Computed values

According to HSE06-D3(BJ)//r²SCAN+rVV10, the reaction CH3* + H* → CH4(g) (recombinative desorption) at two bonded surface atoms (Ga-CH3 and As-H) on otherwise bare GaAs(110) with its in-plane lattice constants changed by +3.0% (1.44 nm² cell) (remark: not checked against measurements) has a reaction energy ΔE$_r$ to the isolated products of -0.03 eV, an energy change of reaction up to the adsorbed products of -0.26 eV and an energy cost of desorbing the gaseous product from the surface of 0.23 eV.
At the ωB97X-D3(BJ) level, the product complex of the gas-phase protolysis Hf(N(CH3)2)4 + N2H4 → Hf(N(CH3)2)3(NH2NH) + HN(CH3)2 (singlet) shows a r(H–N) for the bond made in the reaction of 1.01 Å and a hydrogen-nitrogen bond order from Mayer analysis for the bond that the reaction forms of 0.94.
At the rev-vdW-DF2 level, the band of the bend of OH bonded to Si (the higher in wavenumber of 2 such; one mode per cell) at the reacting site before the step Hf-O-H* + SiMe3(NMe2) → Hf-O-SiMe3* + HNMe2 (earlier: HfCl4 binds at O-H and loses Cl as HCl, then H2O replaces the grafted group's Cl with OH, releasing HCl (three times)) on α-cristobalite SiO$_2$(101) slab bearing 4.9 single silanols (≡Si-OH) per square nanometer of surface (1.6 nm² cell) (remark: such values missed their lab check in r2SCAN+rVV10) shows a harmonic normal-mode frequency of 1074 cm-1.
According to r²SCAN+rVV10, a supported Pt_2 cluster on bare NiAl(110) (lowest flat-lying form) has a minimum Pt-Pt interatomic distance in the cluster of 2.72 Å, a nearest-neighbor distance to a surface Al atom of 2.37 Å, a net atomic charge summed over the cluster, Bader method of -2.44 e, a μ$_{spin}$(cluster), Hirshfeld of 0.2 μ_B and a cluster–support adhesion energy, E$_{adh}$ (gas-phase cluster fixed in the adsorbed geometry as reference, positive for binding) of 8.94 eV.
At the DFT-r2SCAN level, a freestanding 2.34 nm (001) film of TaAs (tantalum monoarsenide) (I4$_1$md) (16 atomic layers, unlike faces with the top one Ta-terminated) (remark: the relaxation wasn't fully converged; magnetic here, unlike the bulk, perhaps spuriously) shows a relaxed d_1,2 (top layer = 1) of 0.746 Å, a relaxed d_2,3 (top layer = 1) of 1.997 Å and a relaxed d_3,4 (top layer = 1) of 0.976 Å.
According to DFT-r2SCAN, Al on B's site next to O on N's site in h-BN (P63/mmc) (at the measured lattice, charge +1, atom: O with 2 B at 1.45 Å and 1 Al at 1.79 Å, part of the defect) has a ground-state q$_{Bader}$(O) of -1.65 e.
According to DFT-r2SCAN, Sc-doped AlN (P63mc, 2.78% of Al sites substituted, 1.3×10²¹ cm⁻³) (periodic array of neutral dopants, at the undoped r2SCAN lattice, site symmetry 3m) (remark: not checked against measurements) has a mean nearest-neighbour distance of scandium of 2.045 Å, a shortest nearest-neighbour bond length at the scandium atom of 2.034 Å, a d$_{max}$(Sc–NN) of 2.077 Å, a displacement of the Sc atom from its ideal lattice site of 0.05 Å and a mean undoped-host bond length at the substitution site of 1.891 Å.
According to DFT-HSE06, the Si–vacancy complex ($\mathrm{Si_{Hf}}$–$\mathrm{V_{O}}$) in ferroelectric orthorhombic hafnium(IV) oxide (charge -3, spin 1/2, on the O site with 3 Hf at a mean 2.10 Å, about C1 symmetry, nucleus: Hf with 6 O at 2.08 to 2.76 Å and 1 Si at 2.59 Å, 2.59 Å from the atom with the most spin) (remark: hardly checked against measurements for such a metal; the electron may be partly the host's own; the orbital term is left out, and may be large; the isotropic part lacks core polarization) has a principal component of A(¹⁷⁷Hf) with the smallest absolute value of -26.8 MHz, a ¹⁷⁷Hf principal hyperfine coupling constant (middle by magnitude) of -32.8 MHz and a ¹⁷⁷Hf principal hyperfine coupling constant (largest in magnitude) of -45.6 MHz.
According to r²SCAN-D4//ωB97X-D3(BJ), Sn(CH$_3$O)$_3$(CH$_3$) + CH$_3$OH → Sn(CH$_3$O)$_4$ + CH$_4$ (gas-phase protonolysis) has a ΔH$_r$(T = 298 K) of -28.8 kJ mol⁻¹.
According to DFT-PBEsol, the band of the symmetric Hf-Cl stretch of Cl bonded to Hf (one mode per cell) at the reacting site after the step HfCl3* → HfCl2* + Cl* (earlier: HfCl4 dissociates at its bond to Cl) on bare Si(100), with buckled dimers (p(2×2)) (1.2 nm² cell) (remark: not checked against measurements; the product may have lower forms) has an infrared intensity per cell for polarization perpendicular to the surface of 11 km/mol.
At the DFT-r2SCAN level, an O atom (bonded to 1 Ga and 2 Zn; 2.73 Å from the defect) at an O vacancy holding two H (charge +2; as one H on metal and a hydroxyl; the missing O was bonded to 2 In and 1 Ga; nearest metals Ga at 1.8 Å, In at 2.1 Å, In at 2.5 Å, Ga at 2.9 Å and Zn at 3.1 Å) in amorphous In-Ga-Zn oxide (In:Ga:Zn = 2:3:1) (remark: such values missed their lab check; a learned potential made the glass) shows a ¹⁷O NMR quadrupolar coupling parameter C_Q of 5.67 MHz and a η$_Q$ of 0.61.
At the r²SCAN+rVV10 level, a surface Ti atom (bonded to 5 O, and to Cl of the adsorbate; 0.6 Å below the adsorbate-free surface's top heavy atom) beside reacted SiHCl3 (split into Cl2HSi (on O and Ti) and Cl (on Ti)) on clean anatase TiO$_2$(101) (coverage 0.86 per nm²) (remark: other products may be lower) shows a distance from Ti to its nearest bonded O neighbour of 1.89 Å, a longest Ti–O bond of 2.17 Å and a distance from surface Ti to the bonded Cl atom of the adsorbate of 2.28 Å.